Simulation summary

Compound; System; Functional; Remark; Distance of closest approach between the projectile and any Si atom [angstrom]; Highest recoil energy among the slab's silicon atoms [eV]
clean Si(100)-p(2×2) with buckled dimers; one impact of a neutral 25 eV Ne atom, arriving at 90° to the surface plane, directed at a point 0.1 Å from the highest silicon atom, line of approach 0.10 Å from top Si and 1.82 Å from Si 1.4 Å down from the top, target at 0 K; r2SCAN molecular dynamics; one trajectory, not a mean; 1.16; 20.45